Calculated properties

Task: estimate the r2SCAN with the RPA's correction result for a neutral O vacancy in ZrSiO4 (space group I41/amd).
Answer: oxygen vacancy energy E$_{vac}$ with the random-phase approximation (RPA) correction 6.16 eV

Q: What does r2SCAN with the RPA's correction give for a neutral oxygen monovacancy in rutile GeO$_2$ (space group P4$_2$/mnm)?
A: The oxygen vacancy energy E$_{vac}$ with the random-phase approximation (RPA) correction is 5.26 eV.

Q: What does r2SCAN with the RPA's correction give for a neutral oxygen monovacancy in AlRu$_2$O$_6$ (space group P4$_2$/mnm)?
A: The oxygen vacancy energy E$_{vac}$ with the random-phase approximation (RPA) correction is 3.16 eV.

Task: estimate the r2SCAN with the RPA's correction result for a neutral oxygen monovacancy in Ca$_3$BiMn$_4$O$_{12}$ (space group Pm).
Answer: oxygen vacancy energy E$_{vac}$ with the random-phase approximation (RPA) correction 2.53 eV

Task: estimate the r2SCAN with the RPA's correction result for a neutral O vacancy in thortveitite-type Sc2Ge2O7 (space group C2/m).
Answer: oxygen vacancy energy E$_{vac}$ with the random-phase approximation (RPA) correction 3.12 eV

Task: estimate the r2SCAN with the RPA's correction result for a neutral oxygen monovacancy in spinel ZnIn$_2$O$_4$.
Answer: oxygen vacancy energy E$_{vac}$ with the random-phase approximation (RPA) correction 4.54 eV

Task: estimate the r2SCAN with the RPA's correction result for a neutral O vacancy in Sr2SnO4 (space group Cmce).
Answer: oxygen vacancy energy E$_{vac}$ with the random-phase approximation (RPA) correction 5.06 eV

Q: What does r2SCAN with the RPA's correction give for a neutral oxygen monovacancy in MgCdZn$_2$O$_4$ (space group I$\bar{4}$2m)?
A: The oxygen vacancy energy E$_{vac}$ with the random-phase approximation (RPA) correction is 4.16 eV.

Task: estimate the r2SCAN+rVV10 with the RPA's correction result for a neutral O vacancy in K2Ga4O7 (space group P-31m).
Answer: oxygen vacancy energy E$_{vac}$ with the random-phase approximation (RPA) correction 4.94 eV

Task: estimate the r2SCAN with the RPA's correction result for a neutral oxygen monovacancy in Ag$_2$InGaO$_4$ (space group P2/m).
Answer: oxygen vacancy energy E$_{vac}$ with the random-phase approximation (RPA) correction 3.60 eV

Task: estimate the r2SCAN with the RPA's correction result for a neutral O vacancy in CuNi3O6 (space group Cmmm).
Answer: oxygen vacancy energy E$_{vac}$ with the random-phase approximation (RPA) correction 1.21 eV

Task: estimate the r2SCAN with the RPA's correction result for a neutral oxygen monovacancy in Ruddlesden-Popper Ba$_2$SnO$_4$ (space group I4/mmm).
Answer: oxygen vacancy energy E$_{vac}$ with the random-phase approximation (RPA) correction 5.10 eV

Q: What does r2SCAN with the RPA's correction give for a neutral oxygen monovacancy in scheelite-type SrMoO$_4$ (space group I4$_1$/a)?
A: The oxygen vacancy energy E$_{vac}$ with the random-phase approximation (RPA) correction is 5.16 eV.

Q: What does r2SCAN with the RPA's correction give for a neutral O vacancy defect (VO) in BiAl(BO₃)₂ (space group R3̄)?
A: The oxygen vacancy energy E$_{vac}$ with the random-phase approximation (RPA) correction is 6.10 eV.

Task: estimate the r2SCAN with the RPA's correction result for a neutral oxygen monovacancy in ZnInAlO$_4$ (space group R3m).
Answer: oxygen vacancy energy E$_{vac}$ with the random-phase approximation (RPA) correction 4.83 eV

Q: What does r2SCAN with the RPA's correction give for a neutral oxygen monovacancy in wolframite-type ScNbO$_4$?
A: The oxygen vacancy energy E$_{vac}$ with the random-phase approximation (RPA) correction is 6.23 eV.

Q: What does r2SCAN with the RPA's correction give for a neutral oxygen monovacancy in orthorhombic perovskite LaInO$_3$?
A: The oxygen vacancy energy E$_{vac}$ with the random-phase approximation (RPA) correction is 5.22 eV.

Q: What does r2SCAN with the RPA's correction give for a neutral O vacancy in ZrGe2O6 (space group P-31m)?
A: The oxygen vacancy energy E$_{vac}$ with the random-phase approximation (RPA) correction is 5.33 eV.

Q: What does r2SCAN with the RPA's correction give for a neutral oxygen monovacancy in Ru$_2$O$_5$ (space group C2/c)?
A: The oxygen vacancy energy E$_{vac}$ with the random-phase approximation (RPA) correction is 2.31 eV.

Task: estimate the r2SCAN with the RPA's correction result for a neutral O vacancy in monoclinic AlNbO4 (space group C2/m).
Answer: oxygen vacancy energy E$_{vac}$ with the random-phase approximation (RPA) correction 5.89 eV

Q: What does r2SCAN with the RPA's correction give for a neutral oxygen monovacancy in RuNbO$_4$ (space group I4$_1$md)?
A: The oxygen vacancy energy E$_{vac}$ with the random-phase approximation (RPA) correction is 4.33 eV.